First-principles data

With HSE06 hybrid DFT, we obtain for substitutional aluminum on the germanium site in hexagonal GeO2 an ε(-1/0) − E_v of 1.56 eV and an E_c − ε(-1/0) of 4.04 eV.

Calculations on a vacancy on the gallium sublattice in Ga2TeSe4 (space group I4/m) with r2SCAN+rVV10 with HSE06 band edges (remark: further charges may be stable) yield a ZPL energy for electron capture by the -2 charge state of 1.45 eV, a relaxation energy for electron capture in charge state -2 of 0.12 eV, a photoluminescence peak energy for radiative recombination of a conduction-band electron with the defect in charge state -2 of 1.33 eV and a 300 K emission peak width (FWHM) for capture of a CBM electron by the -2 charge state of 0.18 eV.

Calculations on Fe2Al3Si(110) surface (space group Fd-3m) (outermost layer a half layer of Fe, subsurface Fe2Al2Si) with r2SCAN meta-GGA yield a workfunction of 4.3 eV.

Calculations on a vacancy on the zinc sublattice paired with an interstitial hydrogen atom in ZnTe (space group F-43m) with r2SCAN meta-GGA (remark: v_Zn–H_i(-3) is lower with its parts further apart) yield an ε(-3/-1) − E_v of 1.83 eV.

With DD-RSH-CAM, we obtain for O vacancy in V2O5 (space group Pnma) (site 4c at 0.29 0.25 0.88) (remark: further charges may be stable) an ε(+1/+2) − E_v of 2.57 eV and an E_c − ε(+1/+2) of 2.36 eV.

With r2SCAN meta-GGA, we obtain for a substitutionally disordered alloy of V0.25Ti0.75O2 (space group Pbca) a mean nearest-neighbour Ti–O distance of 1.96 Å and a mean nearest-neighbour V–O distance of 1.94 Å.

With DD-RSH-CAM, we obtain for substitutional lithium on the cadmium site in CdAlAsSe (space group R3m) (remark: further charges may be stable) an ε(-1/0) − E_v of 0.46 eV and an E_c − ε(-1/0) of 1.88 eV.

Calculations on Zr on Pr's site in Pr2MoB2O9 (space group P-1) (site 2i at 0.34 0.29 0.95, in the growth that favours it most) with r2SCAN with HSE06 band edges (remark: further charges may be stable) yield a defect formation energy of the +1 charge state for E_F at the valence band edge of -1.85 eV and a defect formation energy of the 0 charge state for E_F at the valence band edge of 1.46 eV.

Calculations on double perovskite Ca2FeSbO6 with r2SCAN+U yield a V/N of 12 A^3/atom.

Calculations on the magnesium self-interstitial in ordered Mg0.5Zn0.5O (space group P3m1) (at the defect's most favorable μ limit) with r2SCAN with HSE06 band edges (remark: further charges may be stable) yield a defect formation energy of the +2 charge state for E_F at the valence band edge of -1.66 eV.

With r2SCAN+rVV10 with HSE06 band edges, we obtain for a cadmium-on-selenium antisite defect in ordered Mg0.5Cd0.5Se (space group P-4m2) (remark: further charges may be stable) a zero-phonon line (ZPL) for hole capture at q = +1 of 1.63 eV, a Franck–Condon shift for hole capture at charge +1 of 0.51 eV, an avg. phonon energy (h⁺ capture at q = +1) of 16 meV, a classical energy barrier for hole capture by multiphonon emission at charge +1 of 0.62 eV, a luminescence peak if a centre of charge +1 captures a hole radiatively of 1.12 eV and a free-to-bound emission linewidth at 300 K (hole capture in charge state +1) of 0.39 eV.

With HSE06 hybrid DFT, we obtain for substitutional nitrogen on the oxygen site paired with a vacancy on the oxygen sublattice in periclase (MgO) (remark: shallow levels aren't counted) a lowest stable charge state q_min of -1 e.

Calculations on an interstitial hydrogen atom in Cu2CdGeSeS3 (space group Cm) with r2SCAN with HSE06 band edges yield an ε(-1/+1) − E_v of 1.15 eV and an E_c − ε(-1/+1) of 0.26 eV.

Calculations on Na4AuTl(010) surface (space group Fmmm) (outermost layer a half layer of Na2Tl2, subsurface 3 Na) with r2SCAN meta-GGA yield an azimuthally averaged tensile surface stress of 0.0 N/m.

Calculations on SrCuSn2(100) surface (space group Cmcm) (outermost layer SrCuSn2, subsurface SrCuSn2) with r2SCAN meta-GGA yield an outward displacement of the outermost Sr atoms relative to the slab centre of -0.13 Å and an outward displacement of the outermost Cu atoms relative to the slab centre of -0.20 Å.

Calculations on a neutral vacancy on the copper sublattice in LaCuSi (space group P63/mmc) (Cu-rich chemical potentials) with r2SCAN meta-GGA yield a ΔE_f of 1.2 eV.

With PBE0, we obtain for substitutional fluorine on the oxygen site paired with an interstitial hydrogen atom in alpha-quartz SiO2 a binding energy for (F_O-H_i)[+2] from F_O[+1] + H_i[+1] (positive if bound) of -0.65 eV, a binding energy for (F_O-H_i)[0] from F_O[+1] + H_i[-1] (positive if bound) of 3.65 eV and a binding energy for (F_O-H_i)[-2] from F_O[-1] + H_i[-1] (positive if bound) of -0.55 eV.

Calculations on eta-carbide Nb3Cr3C(100) surface (outermost layer a half layer of Cr2C2, subsurface 2 Cr) with r2SCAN meta-GGA yield an azimuthally averaged tensile surface stress of 0.1 N/m.

With r2SCAN with HSE06 band edges, we obtain for O vacancy in Sr2ScGaO5 (space group Ima2) (site 8c at 0.01 0.75 0.25, in the growth that favours it most) (remark: further charges may be stable) a defect formation energy of the +2 charge state for E_F at the valence band edge of -4.02 eV, a defect formation energy of the +1 charge state for E_F at the valence band edge of -0.98 eV and a defect formation energy of the 0 charge state for E_F at the valence band edge of 3.09 eV.

Calculations on C4H6CdO6 (space group P-1) with r2SCAN+rVV10 yield an interlayer binding energy without relaxation of the isolated layer of 42.0 meV/Å², an interlayer spacing in the crystal of 2.99 Å and a closest atomic contact between neighboring layers of 1.64 Å.

Calculations on half-Heusler TmNiBi(111) surface (outermost layer Bi, subsurface Ni) with r2SCAN meta-GGA yield a workfunction of 4.8 eV.

With HSE06 hybrid DFT, we obtain for In on Hf's site next to Lu on Hf's site in monoclinic HfO2 (space group P21/c) (remark: the host may rearrange around In_Hf–Lu_Hf(0); shallow levels aren't counted) a maximum stable charge of 0 e.

With r2SCAN+U, we obtain for BiMnVO5(100) surface (space group P-1) (outermost layer BiO, subsurface O) a surface energy σ of 0.5 J/m^2.

Calculations on the titanium self-interstitial in Zn2Ti3O8 (space group P4332) with r2SCAN with HSE06 band edges (remark: further charges may be stable) yield a zero-phonon line (ZPL) for hole capture at q = +3 of 3.05 eV, a Franck–Condon shift for hole capture at charge +3 of 0.76 eV, an avg. phonon energy (h⁺ capture at q = +3) of 77 meV, a lower-bound Huang-Rhys factor for capture of a hole by the defect with charge +3 of 10.0, a classical energy barrier for hole capture by multiphonon emission at charge +3 of 1.71 eV and a luminescence peak if a centre of charge +3 captures a hole radiatively of 2.28 eV.

Calculations on NiPdNbTe3 (space group P21/m) with r2SCAN+rVV10 yield an E_exf of 23.0 meV/Å², an exfoliation energy per atom of 80 meV/atom, a monolayer density of states at the Fermi level of 0.29 per eV per atom, a work function W of the 2D sheet of 4.77 eV and a layer thickness between outermost atomic planes of 3.95 Å.

With r2SCAN with HSE06 band edges, we obtain for O vacancy in Sr9Cu2Zn4O14 (space group C2/m) (site 4i at 0.08 0 0.59) a ZPL energy for electron capture by the +2 charge state of 1.84 eV, a relaxation energy for electron capture in charge state +2 of 0.85 eV, a mean phonon energy of the q → q − 1 electron-capture transition with q = +2 of 35 meV, a lower bound on the Huang–Rhys factor S for electron capture in charge state +2 of 24.5, a configuration-coordinate crossing-point barrier for electron capture by the +2 charge state of 0.29 eV and a photoluminescence peak energy for radiative recombination of a conduction-band electron with the defect in charge state +2 of 0.99 eV.

Calculations on Nd3TaO7(110) surface (space group C2221) (outermost layer O, subsurface 2 O, from the bulk band edges) with HSE06 hybrid DFT (remark: 4f levels left out) yield an ionisation energy of 6.8 eV.

Calculations on CaCuF4(100) surface (space group I4/mcm) (outermost layer 2 F, subsurface CaCu, from the bulk band edges) with HSE06 hybrid DFT yield a CBM depth below vacuum of 4.2 eV.

With r2SCAN meta-GGA, we obtain for a pair of Ca_La and La_Ca antisite defects in CaLaPt (space group F-43m) (charge: 0) an energy cost of swapping two nearby atoms of -0.43 eV.

Calculations on substitutional fluorine on the oxygen site in Sr3Ge2B6O16 (space group P-1) (2i site at (0.19, 0.32, 0.99)) with r2SCAN with HSE06 band edges yield a zero-phonon line (ZPL) for hole capture at q = -1 of 4.28 eV, a Franck–Condon shift for hole capture at charge -1 of 2.08 eV, an avg. phonon energy (h⁺ capture at q = -1) of 98 meV, a lower-bound Huang-Rhys factor for capture of a hole by the defect with charge -1 of 21.3, a classical energy barrier for hole capture by multiphonon emission at charge -1 of 0.58 eV and a luminescence peak if a centre of charge -1 captures a hole radiatively of 2.20 eV.

Calculations on a random alloy of ZnTe0.622Se0.378 (space group F-43m) with r2SCAN+rVV10 yield a mixing energy of 17.8 meV/atom, an interaction parameter of mixing Ω_mix of 0.152 eV per shared site, a crystallographic density D_x of 5.61 g/cm^3 and a volume expansion relative to Vegard's rule of -0.1 %.

Calculations on S vacancy in chalcopyrite CuGaS2 (space group I-42d) with r2SCAN with HSE06 band edges yield an ε(-1/0) − E_v of 1.68 eV, an E_c − ε(-1/0) of 0.47 eV, an ε(-2/-1) − E_v of 1.94 eV and an E_c − ε(-2/-1) of 0.21 eV.